We ran HISS+SOC on a (010) film of LaPTe (about 8 Å thick (on the ordered crystal's own axes), with S for the outermost Te) and found that its electron affinity (EA) is 3.8 eV.
We ran DFT (r2SCAN) on Tl3In3Ga2C6 (Pm, No. 6) and found that its mean density of states in a window of roughly ±0.4 eV centred on EF is 0.137 states/eV per atom.